Calculated properties

| crystal | space group | theory | result |
|---|---|---|---|
| HfSrF6 | #67 | r2SCAN + spin-orbit coupling | spin splitting of the valence band 0.00 meV; spin-splitting parameter α of the valence band 0.00 eV Å; spin splitting of the conduction band 0.00 meV; spin-splitting coefficient αCB 0.00 eV Å |
| La3Cu2Si4 | C2/m | r2SCAN | reflectivity for light of wavelength 450 nm 48 %; reflectivity for light of wavelength 550 nm 50 %; reflectivity for light of wavelength 633 nm 51 %; reflectivity for light of wavelength 650 nm 51 % |
| Rb2In3 | I4/mmm | r2SCAN | B/G ratio 1.56; speed of longitudinal sound waves 2.82 km/s; transverse wave speed cT 1.66 km/s; Debye velocity 1.84 km/s; T_Debye 163 K; minimum phonon thermal conductivity 0.30 W/m-K |
| TiPd6Bi | P4/mmm | r2SCAN | ΔHf -0.43 eV atom⁻¹ |
| Nb2RuSi2 | P4/mbm | r2SCAN | solar absorptance of an opaque sample 46 %; T_lum (film thickness 10 nm) 16 %; spectral width of the indefinite-permittivity range 0.00 eV; mean imaginary part of the interband dielectric function from 800 to 2500 nm 31 |
| In5La4S13 | #55 | r2SCAN | ΔHf -1.54 eV atom⁻¹ |
| monoclinic GaTe | C2/m | r2SCAN+rVV10 shifted to the HSE06 gap | calculated onset–gap separation (E_onset − E_gap) 0.30 eV; E_onset (direct absorption, α = 10/μm) 2.70 eV; α_dir(589 nm) 2.7 per μm; ideal PCE at 0.5 μm absorber thickness (direct transitions only) 22.1 % |
| NaLiTl2Te2 | Ibam | r2SCAN+rVV10 | avg. Bader vol. (Na) 9.6 Å³; avg. Bader vol. (Li) 4.1 Å³; avg. Bader vol. (Tl) 34.4 Å³; avg. Bader vol. (Te) 48.6 Å³ |
| Zn3Ni4Mn2 | #164 | r2SCAN | electronic DOS at the Fermi energy 0.37 per eV per atom |
| SrHfBi3 | Pbcm | r2SCAN+rVV10 | Hf NQCC (absolute value) 1255 MHz; highest Hf NQR frequency 269 MHz |
| PuCa2NaO6 | #14 | r2SCAN | m*_DOS (electrons) 7.4 m_e; effective density of states at the conduction band edge at 300 K 5.1e+20 cm⁻³; energy offset of the next same-spin conduction band 0.00 eV; energy offset to the CBM of the other spin channel 0.15 eV; hole effective mass 3.8 m_e; m*_DOS,h 5.1 m_e |
| In5Ir2Y | #71 | r2SCAN | per-atom electron population of the occupied In(5p) states 2.1; normalized first moment of the occupied In 5p projected density of states about EF -3.72 eV |
| Ba3ReO5Cl2 | Cmcm | HSE06 | calculated smallest direct gap 2.63 eV |
| AcTeCl | #62 | r2SCAN+rVV10 | me* along b 0.35 m_e; electron mass parallel to the a-axis 0.42 m_e; me* along c 0.60 m_e |
| ordered HgTe0.5S0.5 | #115 | r2SCAN+rVV10 | avg. Bader vol. (Hg) 27.5 Å³; avg. Bader vol. (Te) 37.8 Å³; avg. Bader vol. (S) 27.2 Å³ |
| NbRbSi3O9 | #188 | r2SCAN | hole effective mass in the ab plane 7.9 m_e; hole effective mass along [001] 1.1 m_e |